nickel orthovanadate (Ni3V2O8) in Cmce, Ni-site Au (Au_{Ni}) (site 2 of 2), 1 out of 6
functional: AK13
net spin moment of the cell: 11 μB
largest spin moment on one atom: 1.633 μB

CoPd5 in R32, Co-site Cu (Cu_{Co}), 1 out of 4
functional: HISS
density of states within about 0.4 eV of the Fermi level: 0.451 states/eV per atom
spin polarisation near the Fermi level: -53.64 %
net spin moment of the cell: 12.97 μB
largest spin moment on one atom: 2.699 μB

LaCdIn2Al4 in P4/mmm
functional: PBEsol
volume: 23 Å³/atom

(110)-oriented Fr2PdH6 surface in Fm-3m, 9.6-Å-thick slab
functional: HSE06
electron affinity: 1.3 eV